slab of hexagonal wurtzite Al0.75Y0.25N(0001) in contact on both sides with the Zr-terminated surface of short-circuited ZrB2(0001) electrodes, film thickness: 8 cation planes, alloy order: zigzag minority-cation chains, electrodes: AlB2-type ZrB2 strained to the film, interfaces: abrupt, single domain; PBEsol with a finer k-mesh on r2SCAN+rVV10 geometries (remark: the same calculation in r2SCAN+rVV10 missed its lab check; the electrode is strained by up to 5.6%; carriers spilled into the film in r2SCAN+rVV10, so barriers and fields reflect a pinned band edge, not the interface; includes any change in the interface's bonding); change in electron Schottky barrier height on polarization reversal (P away from minus toward the electrode): -1.89 eV
orthorhombic (Pca2_1) Hf0.5Zr0.5O2(001) ferroelectric capacitor with Ti-terminated TiN(111) electrodes at zero bias, 8 cation planes thick, ordered alloy, at +1% biaxial strain, rock-salt TiN strained to fit the film, abrupt single-domain model, polarization counted from cubic fluorite; PBEsol on r2SCAN+rVV10 geometries (remark: the same calculation in r2SCAN+rVV10 missed its lab check; includes any change in the interface's bonding); change in electron Schottky barrier height on polarization reversal (P away from minus toward the electrode): 0.05 eV
a shorted capacitor of polar (Pca21) HfO2 (001) between Ti-ended TiN(111) electrodes, 8 cation planes thick, rock-salt TiN strained to fit the film, abrupt single-domain model, polarization counted from cubic fluorite, with 1/2 O removed and 1/2 F added for each outermost cation at its top interface, at the top electrode; PBEsol on r2SCAN+rVV10 geometries (remark: the same calculation in r2SCAN+rVV10 missed its lab check; includes any change in the interface's bonding); change in electron Schottky barrier height on polarization reversal (P away from minus toward the electrode): 0.28 eV
w-Al0.67Sc0.33N(0001) capacitor (Mo(110) electrodes, shorted, V = 0), 8 cation planes thick, ordered alloy with zigzag chains of the rarer cation, bcc Mo strained to fit the film, abrupt single-domain model, with Al in place of the metal of the electrode's first plane at its top interface, at the bottom electrode; spin-polarized r2SCAN+rVV10 on geometries relaxed without spin (remark: the same calculation in r2SCAN+rVV10 missed its lab check; an electrode reconstructed; includes any change in the interface's bonding); change in electron Schottky barrier height on polarization reversal (P away from minus toward the electrode): -0.43 eV
ferroelectric Pca2_1 Hf0.5Zr0.5O2(001) film sandwiched between W(110) electrodes under short-circuit conditions, 8 cation planes thick, ordered alloy, bcc W strained to fit the film, abrupt single-domain model, polarization counted from cubic fluorite, with Y in place of all the outermost cations and 1/2 O removed for each outermost cation at its top interface, at the bottom electrode; r2SCAN+rVV10 (remark: this method missed its lab check; includes any change in the interface's bonding); change in electron Schottky barrier height on polarization reversal (P away from minus toward the electrode): -0.63 eV; effective electrode screening length (λ_eff): -0.057 Å
wurtzite-type Al0.67Sc0.33N(0001) capacitor with Ti-terminated TiN(111) electrodes at zero bias, 8 cation planes thick, ordered alloy with zigzag chains of the rarer cation, rock-salt TiN strained to fit the film, abrupt single-domain model, with Ta in place of the metal of the electrode's first plane at its top interface, at the bottom electrode; PBEsol on r2SCAN+rVV10 geometries (remark: the same calculation in r2SCAN+rVV10 missed its lab check; the electrode is strained by up to 5.6%; an electrode reconstructed; includes any change in the interface's bonding); change in electron Schottky barrier height on polarization reversal (P away from minus toward the electrode): -0.94 eV
ferroelectric Pca2_1 ZrO2(001) film sandwiched between Re(0001) electrodes under short-circuit conditions, monodomain layer 8 cation planes thick, abrupt junctions, hcp Re strained to be commensurate with it, P taken as the difference from cubic fluorite; PBEsol on r2SCAN+rVV10 geometries (remark: the same calculation in r2SCAN+rVV10 missed its lab check; the electrode is strained by up to 6.0%; includes any change in the interface's bonding); change in electron Schottky barrier height on polarization reversal (P away from minus toward the electrode): -0.83 eV
shorted capacitor of wurtzite Al0.67Sc0.33N (0001) on Pt(111) and under Ti(0001), 8 cation planes thick, ordered alloy with zigzag chains of the rarer cation, fcc Pt and hcp Ti strained to fit the film, single domain, at the bottom electrode; LDA on r2SCAN+rVV10 geometries (remark: the same calculation in r2SCAN+rVV10 missed its lab check; an electrode reconstructed; an interface reacted; includes any change in the interface's bonding); change in electron Schottky barrier height on polarization reversal (P away from minus toward the electrode): -0.72 eV
ferroelectric Pca2_1 HfO2(111) film sandwiched between Ru(0001) electrodes under short-circuit conditions, 6 cation planes thick, hcp Ru strained to fit the film, abrupt single-domain model, polarization counted from cubic fluorite, with 1/2 O removed for each outermost cation at its top interface, at the top electrode; r2SCAN+rVV10 (remark: this method missed its lab check; includes any change in the interface's bonding); change in electron Schottky barrier height on polarization reversal (P away from minus toward the electrode): 0.10 eV; effective electrode screening length (λ_eff): 0.013 Å
ferroelectric Pca2_1 ZrO2(001) film sandwiched between Mo(110) electrodes under short-circuit conditions, 8 cation planes thick, bcc Mo strained to fit the film, abrupt single-domain model, polarization counted from cubic fluorite, with 1/2 O added and 1/2 H added for each outermost cation at its top interface, at the top electrode; RPBE on r2SCAN+rVV10 geometries (remark: the same calculation in r2SCAN+rVV10 missed its lab check; includes any change in the interface's bonding); change in electron Schottky barrier height on polarization reversal (P away from minus toward the electrode): -0.10 eV